{"compound": "Rh2Be7", "space_group": "Cmcm", "method": "DFT (r2SCAN)", "shortest Be–Be distance [Å]": 2.07, "minimum rhodium–beryllium bond distance d_min [Å]": 2.40}
{"compound": "LaYO3", "space_group": "P21/m", "method": "DFT (r2SCAN)", "minimum yttrium–oxygen bond distance d_min [Å]": 2.15, "minimum lanthanum–oxygen bond distance d_min [Å]": 2.38}
{"compound": "Ca4Pd2Au5", "space_group": "P2/m", "method": "DFT (r2SCAN)", "shortest Pd–Pd distance [Å]": 2.62, "minimum palladium–gold bond distance d_min [Å]": 2.67, "shortest Au–Au distance [Å]": 2.80, "minimum calcium–palladium bond distance d_min [Å]": 2.88, "minimum calcium–gold bond distance d_min [Å]": 3.02}
{"compound": "ScIn3F6", "space_group": "I4/m", "method": "DFT (r2SCAN)", "minimum scandium–fluorine bond distance d_min [Å]": 2.02, "minimum indium–fluorine bond distance d_min [Å]": 2.60}
{"compound": "Rb3Tm2BiTe6", "space_group": "C2/m", "method": "r2SCAN+rVV10", "minimum thulium–tellurium bond distance d_min [Å]": 3.06, "minimum bismuth–tellurium bond distance d_min [Å]": 3.14, "minimum rubidium–tellurium bond distance d_min [Å]": 3.57}
{"compound": "La3ZnN", "space_group": "R-3c", "method": "r2SCAN+rVV10", "minimum lanthanum–nitrogen bond distance d_min [Å]": 2.57, "minimum lanthanum–zinc bond distance d_min [Å]": 3.05}
{"compound": "Ca5In2Si2", "space_group": "Cmce", "method": "DFT (r2SCAN)", "shortest Si–Si distance [Å]": 2.40, "minimum calcium–silicon bond distance d_min [Å]": 3.08, "minimum calcium–indium bond distance d_min [Å]": 3.29}
{"compound": "Ba3RhIn", "space_group": "C2/m", "method": "DFT (r2SCAN)", "shortest In–In distance [Å]": 2.85, "minimum barium–rhodium bond distance d_min [Å]": 2.96}